DFT results

Task: estimate the DFT-PBEsol result for BaMg2InGa [#107].
Answer: electrical resistivity at 300 K 19 μΩ cm

Q: What does DFT-PBEsol give for Mg4La [#87]?
A: The electrical resistivity at 300 K is 47 μΩ cm.

Task: estimate the DFT-r2SCAN result for Mg3Y3PdSi2 [#189].
Answer: electrical resistivity at 300 K 44 μΩ cm

Q: What does DFT-PBEsol give for SrPdAs [#194]?
A: The electrical resistivity at 300 K is 40 μΩ cm.

Q: What does DFT-r2SCAN give for Sc3HfAl8 [#156]?
A: The electrical resistivity at 300 K is 24 μΩ cm.

Task: estimate the DFT-r2SCAN result for Sc3ZnGa3Ge2 [#189].
Answer: electrical resistivity at 300 K 47 μΩ cm

Task: estimate the DFT-PBEsol result for ScZrSnN [#186].
Answer: electrical resistivity at 300 K 20 μΩ cm

Task: estimate the DFT-r2SCAN result for HfTiAuCu [#99].
Answer: electrical resistivity at 300 K 19 μΩ cm

Q: What does DFT-PBEsol give for MoTaAlC [P-6m2]?
A: The electrical resistivity at 300 K is 21 μΩ cm.

Q: What does DFT-r2SCAN give for RhPt [#123]?
A: The electrical resistivity at 300 K is 7 μΩ cm.

Q: What does DFT-PBEsol give for SrMgTaPt2 [#119]?
A: The electrical resistivity at 300 K is 143 μΩ cm.

Experiment gives unstrained TiN (Fm-3m) a resistivity of 21.7 μΩ cm (bulk).
Task: estimate the DFT-PBEsol result for TiN ([001]–[110] shear strain: +1.2%).
Answer: electrical resistivity at 300 K 14 μΩ cm

Task: estimate the DFT-r2SCAN result for W3TiC4 [#38].
Answer: electrical resistivity at 300 K 63 μΩ cm

Task: estimate the DFT-PBEsol result for SrPtPdGa2 [#119] (remark: doubtful).
Answer: electrical resistivity at 300 K 26 μΩ cm

Task: estimate the DFT-r2SCAN result for MgPt6Sn [#123] (at the lattice parameters of MgPt6Al).
Answer: electrical resistivity at 300 K 22 μΩ cm

Q: What does DFT-r2SCAN give for ScTiN [P-6m2]?
A: The electrical resistivity at 300 K is 32 μΩ cm.

Task: estimate the DFT-PBEsol result for MgZr2Au [#99].
Answer: electrical resistivity at 300 K 29 μΩ cm

Q: What does DFT-r2SCAN give for Sc3S4 [#139] (biaxially strained by +1.6% in the (100) plane, cell otherwise fixed)?
A: The electrical resistivity at 300 K is 31 μΩ cm.

Task: estimate the DFT-PBEsol result for Nb2Mo3 [#139].
Answer: electrical resistivity at 300 K 5 μΩ cm

Task: estimate the DFT-r2SCAN result for LaPdCuGa [#160].
Answer: electrical resistivity at 300 K 36 μΩ cm

Q: What does DFT-PBEsol give for ZrCo2P2 [#164]?
A: The electrical resistivity at 300 K is 35 μΩ cm.

Task: estimate the DFT-PBEsol result for SrAl [#63].
Answer: electrical resistivity at 300 K 51 μΩ cm

Task: estimate the DFT-r2SCAN result for SrCaZnGa [F-43m] (on the lattice of SrCaMgGa).
Answer: electrical resistivity at 300 K 36 μΩ cm

Task: estimate the DFT-r2SCAN result for HfNi4Al3 [P4/mmm].
Answer: electrical resistivity at 300 K 21 μΩ cm

Q: What does DFT-PBEsol give for MgPt2Al [#139]?
A: The electrical resistivity at 300 K is 4 μΩ cm.

Task: estimate the DFT-PBEsol result for AuAg [Pmma].
Answer: electrical resistivity at 300 K 3 μΩ cm

Q: What does DFT-PBEsol give for Ti3MgN2 [#194]?
A: The electrical resistivity at 300 K is 38 μΩ cm.

Task: estimate the DFT-r2SCAN result for HfVB4 [#51] ((2,2) superlattice).
Answer: electrical resistivity at 300 K 31 μΩ cm

Task: estimate the DFT-PBEsol result for SrAu4In [#216].
Answer: electrical resistivity at 300 K 62 μΩ cm

Task: estimate the DFT-PBEsol result for NbRu3RhAl3 [#38].
Answer: electrical resistivity at 300 K 13 μΩ cm

Q: What does DFT-r2SCAN give for W4Cu [#87]?
A: The electrical resistivity at 300 K is 33 μΩ cm.

Task: estimate the DFT-PBEsol result for W4Mo3 [R3m].
Answer: electrical resistivity at 300 K 6 μΩ cm